First-principles data

CaNiGa4 (Pmma) / DFT (PBEsol) / DOS within ~0.4 eV of E_F: 0.319 states/eV per atom
FeCo2SiGe (Pmma) / r2SCAN meta-GGA / DOS within ~0.4 eV of E_F: 0.620 states/eV per atom / electron spin polarization in an energy window around E_F: -27.01 % / max. atomic spin moment m_s: 2.577 Bohr magnetons
TiNbV4 (F-43m, cubic), substitutional W on the Nb site, 1 out of 4 / r2SCAN+SOC / DOS within ~0.4 eV of E_F: 1.560 states/eV per atom
SrLa2AlO (P4/mmm), neutral La interstitial, 30-atom cell / r2SCAN+SOC / DOS within ~0.4 eV of E_F: 0.583 states/eV per atom
Sc2HfZn6 (P6/mmm, hexagonal) / HSE06 hybrid DFT / DOS within ~0.4 eV of E_F: 0.514 states/eV per atom
IrZnGa (P-62m, hexagonal), neutral vacant Zn site, 27-site supercell / optPBE-vdW / DOS within ~0.4 eV of E_F: 0.381 states/eV per atom
Co2Ni2GeSi3 (Pm, monoclinic) / HISS / DOS within ~0.4 eV of E_F: 0.177 states/eV per atom
Sc3ZnO (Pm-3m), neutral Sc-on-Zn antisite, 40-atom cell / r2SCAN meta-GGA / DOS within ~0.4 eV of E_F: 0.566 states/eV per atom